formula; symmetry; method; remark; electron effective mass [m₀]
B2Al4P3As3; #156; r²SCAN; -; 0.19
Sn6SiS8; #216; rVV10; -; 0.38
ordered CdSe0.25S0.5Te0.25; #8; SOGGA; doubtful: the gap is so narrow that the bands may be inverted; 0.06
Na2PtI6; #148; HLE16; -; 1.91
CsPtO6I; #149; mTASK; -; 1.63
CsRbGeBr3Cl; I4mm; GGA-PBEsol; -; 0.17
LiSbSe2; R-3m; LDA; -; 0.16
scandium niobate; #216; r2SCAN+D3(BJ)-ATM; -; 1.03
strontium orthosilicate; #139; WC; -; 0.54
SrZnAl2O5; #5; optB88-vdW; -; 0.36
RbCdTlCl6; #149; LDA; doubtful: it relaxed to a cell whose proportions differ from the given one's by over 8%; 0.66
ordered In0.2Al0.4Ga0.4As; #44; r²SCAN; -; 0.08
CsZnSbBr4Cl2; C2; GGA-PBEsol; -; 1.03
RbBaHgAs; F-43m; GGA-PBEsol; -; 0.16
NaYIn2Br6; R3; r2SCAN+rVV10; -; 0.96
Cd2HgZn3S6; P3m1; HSE; -; 0.17